Within transition-state theory on r2SCAN+rVV10, the reaction Ru(acac)(CO)2* + H2 → RuH(CO)2* + Hacac on TiN(111), with a full layer of O in the places of the next N, and H on one O in three, carrying the product of O-H* + Ru(acac)2(CO)2 → O-Ru(acac)(CO)2* + Hacac (1.62 nm² slab cell, gas phase at 10 Pa) (remark: not checked against measurements; the precursor's own reaction is doubtful) is found to have a log10 of the net rate per site in s⁻¹, ignoring competing reactions (150 °C) of -11.1, a log10 of the net rate per site in s⁻¹, ignoring competing reactions (250 °C) of -8.5, a log10 of the net rate per site in s⁻¹, ignoring competing reactions (350 °C) of -6.7 and a log10 of the net rate per site in s⁻¹, ignoring competing reactions (450 °C) of -5.4. Within transition-state theory on optB88-vdW//r2SCAN+rVV10, the reaction Co(CO)3(NO) → Co(CO)3* + NO* on Ru(0001) (clean surface) (1.01 nm² slab cell, gas phase at 10 Pa) (remark: r2SCAN+rVV10 missed its lab check on sticking probabilities; the product can fall back, so it assumes a further step that takes 1 s; the saddle may be that of another motion) is found to have a log10 of the net rate per site in s⁻¹, ignoring competing reactions (150 °C) of 1.4, a log10 of the net rate per site in s⁻¹, ignoring competing reactions (250 °C) of 1.1, a log10 of the net rate per site in s⁻¹, ignoring competing reactions (350 °C) of 0.9 and a log10 of the net rate per site in s⁻¹, ignoring competing reactions (450 °C) of 0.8. Within transition-state theory on ωB97M-V//r2SCAN+rVV10, the reaction C8H11O2Si* + H* → C6H6 + C2H6O2Si* at a full inhibitor layer of trimethoxy(phenyl)silane (bound by SiPh(OMe)3 + H* → SiC8H11O2* + CH4O; 2.5 per nm²) on amorphous HfO2 with 6.7 OH/nm² (1.19 nm² supercell) (remark: r2SCAN+rVV10 missed its lab check on layers' densities and losses; one patch of a glass that a learned potential made; other bonds change too; the loss may only thin the layer; with estimated vibrations) is found to have a log10 of the net rate per site in s⁻¹, ignoring competing reactions (150 °C) of -8.0, a log10 of the net rate per site in s⁻¹, ignoring competing reactions (250 °C) of -4.0, a log10 of the net rate per site in s⁻¹, ignoring competing reactions (350 °C) of -1.2 and a log10 of the net rate per site in s⁻¹, ignoring competing reactions (450 °C) of 0.8. Within transition-state theory on optB88-vdW//r2SCAN+rVV10, the reaction [C4H9S]* + SiH2(NEt2)2 → NEt2* + [C4H9S]SiH2(NEt2) (SiH2(NEt2)2 = bis(diethylamino)silane) at a full inhibitor layer of butanethiol (bound by BuSH → C4H9S* + ½ H2; 6.1 per nm²), less one molecule per cell, on W(110) (clean surface) (1.48 nm² slab cell, gas phase at 10 Pa) (remark: not checked against measurements; from a constrained structure, not a true saddle; the final products' energy is unknown; the reference layer relaxed to a lower form; with estimated vibrations) is found to have a log10 of the net rate per site in s⁻¹, ignoring competing reactions (150 °C) of -49.2, a log10 of the net rate per site in s⁻¹, ignoring competing reactions (250 °C) of -40.5 and a log10 of the net rate per site in s⁻¹, ignoring competing reactions (350 °C) of -34.5. Within transition-state theory on rev-vdW-DF2//r2SCAN+rVV10, the reaction Mo(MeCp)(CO)2(NO) → Mo(MeCp)(CO)(NO)* + CO (Mo(MeCp)(CO)2(NO) = dicarbonyl(methylcyclopentadienyl)(nitrosyl)molybdenum) at a full inhibitor layer of bis(dimethylamino)dimethylsilane (bound by SiMe2(NMe2)2 + H* → SiC4H12N* + C2H7N; 2.1 per nm²) on amorphous SiO2 with 4.1 OH/nm² (1.45 nm² slab cell, gas phase at 10 Pa) (remark: not checked against measurements; an unconfirmed saddle; one patch of a glass that a learned potential made; the separated products may be too high; the slab has a lower form; with estimated vibrations) is found to have a log10 of the net rate per site in s⁻¹, ignoring competing reactions (150 °C) of -22.3, a log10 of the net rate per site in s⁻¹, ignoring competing reactions (250 °C) of -18.4 and a log10 of the net rate per site in s⁻¹, ignoring competing reactions (350 °C) of -15.8.